At the r2SCAN+rVV10 level, PbF4(001) (I4/mmm) with a Pt(100) (Fm-3m) overlayer (remark: this method failed a lab check: work of separation) shows a work of separation of 1.09 J/m².
At the r2SCAN+rVV10 level, MgAl2C2(10-11) (P-3m1) with a Li2O(111) (Fm-3m) overlayer, coincidence cell 2 shows a work of separation of 1.25 J/m², a shortest distance across of 1.86 Å and an interface dipole of -2.45 eV.
At the r2SCAN+rVV10 level, Ru(0001) on BeO(11−20) (wurtzite structure) (remark: this method failed a lab check: a work of adhesion's change between two substrates) shows a work of separation of 0.920 J/m², a work of adhesion (at most twice the metal's surface energy) of 0.923 J/m² and a contact angle of 136 degrees.
At the r2SCAN+rVV10 level, BaZnF4(010) (Cmc2_1) with an AgBr(100) (Fm-3m) overlayer, coincidence cell 2 shows a work of separation of 0.345 J/m², a shortest distance across of 2.52 Å and an interface dipole of 0.329 eV.
At the r2SCAN+rVV10 level, Ia-3 In2O3(110) on F-43m SiC(110) shows a work of separation of 3.07 J/m², a shortest distance across of 1.48 Å and an interface dipole of -1.37 eV.
According to r2SCAN+rVV10, Cu(100) (Fm-3m) with a CoB(210) (Pnma) overlayer has a work of separation of 3.44 J/m², a shortest distance across of 2.01 Å and a contact potential of 0.822 eV.
According to r2SCAN+rVV10, PbTiO3(100) (Pm-3m) with a Pt(100) (Fm-3m) overlayer (remark: this method failed a lab check: work of separation) has a work of separation of 1.95 J/m².
At the r2SCAN+rVV10 level, NdGaO3(100) (Pnma) with a GaP(110) (F-43m) overlayer shows a work of separation of 1.58 J/m², a shortest distance across of 1.97 Å and an interface dipole of 1.47 eV.
According to r2SCAN+rVV10, SrTa2O6(001) (Pnma) with a NaCl(110) (Fm-3m) overlayer, coincidence cell 3 has a work of separation of 0.689 J/m², a shortest distance across of 2.36 Å and an interface dipole of -0.509 eV.
At the r2SCAN+rVV10 level, Sb2TeSe2(0001) (R3m) with an InSe(0001) (P6_3/mmc) overlayer shows a work of separation of 0.284 J/m² and a shortest distance across of 3.89 Å.
According to r2SCAN+rVV10, Fm-3m Au(100) on Fm-3m YP(100) has a work of separation of 1.70 J/m², a shortest distance across of 2.49 Å and a contact potential of 1.14 eV.
At the r2SCAN+rVV10 level, Ca2Si(100) (Pnma) with a Hf2Si(001) (I4/mcm) overlayer (remark: this method failed a lab check: work of separation) shows a work of separation of 1.74 J/m².
According to r2SCAN+rVV10, Fm-3m ZrN(100) on Pm-3m Po(100) has a work of separation of 1.65 J/m², a shortest distance across of 3.08 Å and a contact potential of -2.26 eV.
According to r2SCAN+rVV10, ScAl3C3(10-14) (P6_3/mmc) with a CaO(100) (Fm-3m) overlayer, coincidence cell 2 has a work of separation of 1.77 J/m², a shortest distance across of 1.80 Å and an interface dipole of -3.11 eV.
At the r2SCAN+rVV10 level, GeO2(100) (P4_2/mnm) with a MoB(001) (I4_1/amd) overlayer (remark: this method failed a lab check: work of separation) shows a work of separation of 1.43 J/m².
At the r2SCAN+rVV10 level, BaHBr(001) (P4/nmm) with a SrSe(100) (Fm-3m) overlayer shows a work of separation of 0.639 J/m², a shortest distance across of 3.00 Å and an interface dipole of -0.769 eV.